gaseous Nb(N(CH3)2)4Cl; ωB97X-D3(BJ); μ: 4.09 D
gaseous Sc(HCOO)CpCl; ωB97X-D3(BJ); μ: 3.24 D
gaseous YC14H19O, the monomer of Y2(OtBu)2(C5H5)4, from the crystal, s.g. P21/c, 2 f.u./primitive cell, hypothetical packing copied from the Er compound; rev-vdW-DF2; μ: 0.25 D
gaseous MoO(PH2)Cl3; ωB97X-D3(BJ); μ: 0.86 D
gaseous AsH(NEtMe)2, name: bis(ethylmethylamino)arsine; ωB97M-V without VV10//ωB97X-D3(BJ); dipole moment μ: 1.21 D
gaseous Hf(NHSiH2NHSiH2CH3)(MeCp)2(CH3); ωB97X-D3(BJ); μ: 1.58 D
gaseous RuOF2I2; ωB97X-D3(BJ); μ: 3.02 D
gaseous Ce(C13H23)3 (C13H23 has SMILES C=C(C=C([CH2-])C(C)(C)C)C(C)(C)C), from the crystal with space group P-1, 2 formula units per primitive cell; rev-vdW-DF2; μ: 0.04 D; average cerium–carbon bond length: 2.882 Å